Calculated properties

cubic perovskite barium zirconate by DFT (r2SCAN) (remark: of the electrons alone, at long wavelengths) => refraction index 2.12, optical birefringence 0.000
CaCuP2O7 (space group P21/c), on the r2SCAN+D4 structure by hybrid DFT (HSE06) (remark: on the structure from r²SCAN+D4, of the electrons alone, at long wavelengths) => refraction index 1.69, optical birefringence 0.0586
gadolinium orthoferrite perovskite by B3LYP (remark: of the electrons alone, at long wavelengths) => refraction index 2.33, optical birefringence 0.0487
orthorhombic germanium selenide by RPBE (remark: it relaxed far from the starting structure; of the electrons alone, at long wavelengths) => refraction index 2.50, optical birefringence 1.15; vs experimental value: refractive index 4.25 (at 589 nm)